Calculated properties

Mg3CdF8 (space group Immm)
functional: PET-MAD-S 1.6 (machine-learned potential)
volume: 11.9 Å³ per atom

AgCdGaSe3 (space group Cm)
functional: DFT-HSE06
volume: 26.5 Å³ per atom

InAl5As3P3 (space group P3m1), -3% biaxial strain in the (0001) plane, other dimensions held
functional: PET-OMAD-S (machine-learned potential)
remark: without LO-TO splitting
highest Γ-point phonon frequency: 469 cm⁻¹

ZrSn<sub>3</sub>S<sub>7</sub>Se (space group P3m1)
functional: r²SCAN+rVV10
theoretical smallest valence-to-conduction band gap at the same k-point: 1.477 eV